Simulation summary

With a mean-field microkinetic model on optB88-vdW//rev-vdW-DF2 (worse than guessing on published processes), we obtain for Mo growth on Mo(110) by thermal ALD, half-cycle A: MoCl5, half-cycle B: (CH3)3CNH2 (doses: 10 Pa for 2 s then 100 Pa for 10 s, with 5 s purges) (remark: this model missed its lab check; no growth of Mo, with solid MoCl2 favoured; that may be false, as this functional puts deposition too far uphill) a net Mo deposition per ALD cycle at 100 °C of 0.00 atoms/nm², a net Mo deposition per ALD cycle at 200 °C of 0.00 atoms/nm², a net Mo deposition per ALD cycle at 300 °C of 0.00 atoms/nm² and a net Mo deposition per ALD cycle at 400 °C of 0.00 atoms/nm².